Simulation summary

| Crystal | Case | Theory | Result |
|---|---|---|---|
| Pca21-phase Hf₀.₅Zr₀.₅O₂ doped with 3.12% Al and 3.12% Sc (cation-site basis) and containing 1.56% compensating O vacancies (O-site basis) | fully relaxed Hf₁₅Zr₁₅AlScO₆₃ supercell, one special quasi-random structure | r2SCAN+rVV10 | mean Bader charge of Al 2.58 e; mean Bader charge of Hf 2.73 e; mean Bader charge of Zr 2.69 e; mean Bader charge of Sc 2.14 e; mean Bader charge of O -1.36 e |
| Al₀.₇₅Sc₀.₂₅N:Y (16.7 cat%), layered hexagonal structure with the layers fixed flat | lattice-matched in plane to wurtzite (0001), biaxially strained by +3%, one SQS supercell (Al₂₈Sc₁₂Y₈N₄₈) | r2SCAN+rVV10 | mean Bader charge of Al 2.50 e; mean Bader charge of Y 1.95 e; mean Bader charge of Sc 1.88 e; mean Bader charge of N -2.25 e |
| rock salt Al0.75Sc0.25N with P on 8.33% of the anion sites | fully relaxed Al₃₆Sc₁₂P₄N₄₄ supercell, one special quasi-random structure | r2SCAN+rVV10 | mean Bader charge of Al 2.50 e; mean Bader charge of Sc 1.88 e; mean Bader charge of N -2.36 e; mean Bader charge of P -2.19 e |
| wurtzite-structure AlN containing 8.33 at.% calcium and 8.33 at.% zirconium relative to total cations | fully relaxed Al₄₀Ca₄Zr₄N₄₈ supercell, one special quasi-random structure | r2SCAN+rVV10 | mean Bader charge of Al 2.49 e; mean Bader charge of Ca 1.43 e; mean Bader charge of Zr 2.30 e; mean Bader charge of N -2.39 e |